Computed values

1. Cs₃TiF₈ (Cmcm): DFT-r2SCAN m*h,∥c 6.2 m_e
2. NaRuF₆ (R-3): DFT-r2SCAN Weiss temperature -7.8 K
3. LaYSb₂O₈ (I-4): DFT-r2SCAN single-crystal elastic constant C16 35.2 GPa
4. Ca₅MnS₆ (C2/m): DFT-r2SCAN Néel temperature 4.5 K, mean-field transition temperature TMF 6.0 K, Weiss temperature -6.0 K, magnon bandwidth 0.64 meV
5. PSeBr (P2₁/c): r2SCAN+rVV10 shifted to the HSE06 gap refractive index at 589 nm for light polarized along a 2.42, refractive index along the b axis at 589 nm 2.68, refractive index along c* at a wavelength of 589 nm 2.76
6. RbK₅O₂Cl₂ (Amm2): DFT-HSE06 theoretical minimum direct band gap 2.32 eV, bandgap calculated with spin–orbit coupling (SOC) 2.32 eV
7. CaAmV₂O₈ (I-4m2): DFT-r2SCAN valence band edge splitting ΔEv between spin channels 0.50 eV, fully spin-polarised energy range at the bottom of the conduction band 1.95 eV
8. CaNi₂O₄ (Pbcm): r2SCAN+U hull distance 29 meV per atom, ρ 5.20 g/cm^3